Computed values

PET-MAD-S 1.6 (machine-learned potential) gives La3KCs2Te3Se3 (space group P1, triclinic) a Voigt–Reuss–Hill shear modulus of 17.14 GPa, a Hill Young's modulus EH of 43.03 GPa, a maximum phonon frequency at Γ (simulation cell) of 148.0 cm-1, an E_mix (ref. Cs2KLa3Te6 and Cs2KLa3Se6, both C2/m) of 3.898 meV/atom, a polycrystalline Poisson's ratio ν (Hill average) of 0.256 and a longitudinal acoustic velocity (polycrystalline average) of 3.290 km/s.
DFT-r2SCAN gives WInO4 (space group Cmmm, orthorhombic) a V/N of 12.1 Å³ per atom.